| Formula | Symmetry | System | Theory | Density of states N(E) averaged over approximately E_F ± 0.4 eV [states/eV per atom] |
|---|---|---|---|---|
| InS2Y4 | P2_1/m | neutral interstitial Y (Y_i), 28-atom supercell | BEEF-vdW | 0.665 |
| ordered ZrRhIn0.25Ga0.75 | Imm2 | - | LAK | 0.617 |
| L12 PdCu3 | Pm-3m | - | r2SCAN+D3(BJ) | 0.346 |
| Ca2Pd3AgAs4 | P-4m2 | - | DFT-LDA | 0.364 |